First-principles data

We ran mBEEF on Sc2HfN2 [No. 71] and found that its density of states N(E) averaged over approximately EF ± 0.2 eV is 0.487 states/eV per atom.
When Pb4Hg2S3Se3 [No. 12] is calculated with r2SCAN meta-GGA, the average distance from the Hg site to its 6 nearest neighbors is 2.882 Å.
When Rb4H4TeSSe2 [No. 8] is calculated with optB88-vdW, the V/N is 29 Å^3/atom.
When CsScCdF6 [No. 149] is calculated with r2SCAN+SOC, the E_f is -3.4 eV/atom.
When YHfIr2Al [No. 119] (in the YTiIr2Al lattice) is calculated with HSEsol, the density of states N(E) averaged over approximately EF ± 0.2 eV is 0.529 states/eV per atom.
We ran GGA-PBEsol on AgCu2AsTe4 [No. 121] (+0.8% (001) biaxial strain) and found that its lowest optical phonon frequency at Γ (imaginary shown as negative) is 36.38 cm-1.
We ran WC on Mo2Nb3N5 [No. 187] and found that its density of states N(E) averaged over approximately EF ± 0.2 eV is 0.412 states/eV per atom.
We ran SCAN on Cu3PSe4 (copper selenophosphate) [No. 215] and found that its density of states N(E) averaged over approximately EF ± 0.2 eV is 0.306 states/eV per atom.
We ran r2SCAN meta-GGA on Ta2Ti3N5 [No. 187] and found that its density ρ is 9.357 g/cc, its mean nearest-neighbor separation is 2.175 Å, its a-axis lattice constant is 2.916 Å, its c-axis length is 13.87 Å and its average distance from the Ti site to its 6 nearest neighbors is 2.173 Å.
When Sr2BaAl [No. 99] is calculated with r2SCAN+SOC, the density of states N(E) averaged over approximately EF ± 0.2 eV is 0.777 states/eV per atom and the mean Fermi velocity ⟨vF⟩ is 3.144 10⁵ m/s.
We ran DFT-LDA on LaScGa2 [No. 123] (+0.5% axial strain in the [001] direction) and found that its theoretical energy band gap is 0.0 eV.
We ran SCAN+rVV10 on Mg3N2 (magnesium nitride) [No. 194] and found that its V/N is 12 Å^3/atom.
When stannite Cu2CdSiTe4 [I-42m] (+3% biaxial strain in the (110) plane) is calculated with WC (remark: doubtful: the gap is so narrow that the bands may be crossed or inverted), the theoretical lowest direct band-gap energy E_dir is 0.044 eV.
When MgCd2S3 [No. 156] is calculated with PET-OMAD-S (machine-learned potential), the V/N is 24 Å^3/atom.
We ran GGA-PBEsol on Sc2Au2CuAg [No. 139] and found that its V/N is 17 Å^3/atom.
When CdAl4As4S [No. 160] (+1.5% (0001) biaxial strain) is calculated with r2SCAN0, the theoretical lowest direct band-gap energy E_dir is 3.299 eV.
When HfSnTe4 [C2/m] is calculated with rev-vdW-DF2, the bulk modulus is 29 GPa.
When LaNi2As2 [I4/mmm] is calculated with r2SCAN meta-GGA, the lowest optical phonon frequency at Γ (imaginary shown as negative) is 14.24 cm-1.
When ordered In0.2Al0.8N [No. 82] is calculated with r2SCAN meta-GGA, the lowest optical phonon frequency at Γ (imaginary shown as negative) is 204.3 cm-1, the Tr(κL)/3 at 300 K is 78.18 W/mK, the 300 K lattice thermal conductivity (LTC) transverse to the c axis is 80.61 W/mK, the lattice thermal conductivity κL along c at 300 K is 73.32 W/mK and the average κL at 300 K (isotopically pure) is 78.43 W/mK.
When NaScPb2O6 [R3] (+1% biaxial strain in the (10-10) plane, other dimensions held) is calculated with HSE12s, the theoretical lowest direct band-gap energy E_dir is 1.973 eV.
We ran r2SCAN meta-GGA on MgGa2Al2 [No. 139] and found that its theoretical energy band gap is 0.0 eV.
We ran HSE03 on BaHgAsH [No. 129] (-1.5% (001) biaxial strain) and found that its theoretical energy band gap is 0.0 eV.
We ran HSE06 hybrid DFT on Ta5As2P3 [P-6m2] and found that its V/N is 16 Å^3/atom.
Measurements on YC2 (CaC2 type (C11a), body-centred tetragonal, I4/mmm) find a band gap of 0 eV (a metal, no gap). We ran HISS+SOC on YC2 [Fmmm] and found that its theoretical energy band gap is 0.0 eV.
We ran r2SCAN+rVV10 on CrCdAlF6 [No. 149] (in the CrCdInF6 lattice) and found that its net magnetic moment μ is 0.3 μ_B/atom.
We ran LDA (VWN) on TaMo2S5Se [No. 156] and found that its density of states N(E) averaged over approximately EF ± 0.2 eV is 0.279 states/eV per atom.
We ran r2SCAN meta-GGA on SrAg2Te2 [No. 164] and found that its theoretical energy band gap is 1.4 eV.
We ran r2SCAN meta-GGA on Cd2AlBiO6 [No. 146] and found that its electron band mass is 0.22 m_e.
We ran MACE-MPA-0 (machine-learned potential) on Ni4InSn7 [P-43m] and found that its isotropic aggregate VS is 1.929 km/s and its elastic Debye temperature θD is 234.4 K.
We ran r2SCAN meta-GGA on Sc3CoAu2 [No. 123] (in the Sc3CoPd2 lattice) (remark: without LO-TO splitting) and found that its highest-frequency Γ mode without LO–TO splitting is 290 cm-1.
We ran r2SCAN+D3(BJ)-ATM on LaAuPdGe2 [I-4m2] and found that its E_f is -0.8 eV/atom.
When double perovskite Ba2ScNbO6 [Fm-3m] is calculated with N12, the V/N is 14 Å^3/atom.